Task: estimate the r2SCAN+rVV10 result for Mg2Nb2O7 (C2/m).
Answer: hole effective mass m_h* harmonically averaged over directions 1.496 m0

Q: What does HSE06 hybrid DFT give for a neutral germanium antisite on the arsenic site (GeAs) (site 4 of 4) in a sheet of germanium diarsenide (GeAs2) (48-atom simulation cell)?
A: The ionization potential (IP) is 5.3 eV.

Task: estimate the r2SCAN meta-GGA result for the (11-20) face of rhombohedral magnesium hexafluorostannate (MgSnF6) (R-3) (5.3 Å slab) (remark: doubtful: the cells may differ in a second way, such as a distortion that only some of them made, so their differences needn't come from the stated change).
Answer: ionization potential (IP) 10.4 eV

Q: What does DFT (PBEsol) give for tetragonal Ga4Mn5V (P4/mmm)?
A: The average DOS within approximately ±0.2 eV of the Fermi level is 0.687 states/eV per atom, the spin polarisation near the Fermi level is -37.43 %, the G_H is 63.97 GPa, the Hill-averaged Young's modulus is 167.4 GPa, the elastic constant C11 is 275.0 GPa and the elastic constant C12 is 109.7 GPa.

Task: estimate the r2SCAN meta-GGA result for magnesium substituting for indium (MgIn) in cubic InTi3 (Pm-3n) (sublattice concentration 1/8).
Answer: energy of substitution 1.7 eV

Task: estimate the BEEF-vdW result for the (10-10) face of trigonal Sn4InCu2Au (P-3m1) (11.3 Å slab) (remark: doubtful: it includes the strain energy of another functional's geometry).
Answer: surface energy σ 0.5 J m⁻²

Q: What does PET-MAD-S 1.6 (machine-learned potential) give for monoclinic FrSeO2F (P21/m) (remark: doubtful: it relaxed to a cell whose proportions differ from the given one's by over 8%)?
A: The bulk elastic modulus is 17 GPa.

Q: What does DFT (PBEsol) give for cubic Sc3BSn (Pm-3m)?
A: The computed ε(lowest unoccupied) − ε(highest occupied) is 0.000 eV.

Q: What does HSE06 hybrid DFT give for the (11-20) surface of Mg2Pb3S4Se (R-3m) (8.0 Å film) (remark: doubtful: the cells may differ in a second way, such as a distortion that only some of them made, so their differences needn't come from the stated change)?
A: The ionization potential (IP) is 5.5 eV.

Task: estimate the HSE06+D3 result for an atomically thin sheet of monoclinic ZrHf2S2Se4 (C2/m) (2 ML).
Answer: computed band-gap energy 1.3 eV

Q: What does DFT (PBEsol) give for the (100) face of monoclinic CuCaBaO3 (C2/m) (18.6 Å slab)?
A: The average DOS within approximately ±0.2 eV of the Fermi level is 0.114 states/eV per atom.

Task: estimate the HSE06 hybrid DFT result for a neutral N vacancy (site 3 of 6) in Ga5Al3N6As2 (P3m1) (48-atom cell).
Answer: average DOS within approximately ±0.4 eV of the Fermi level 0.103 states/eV per atom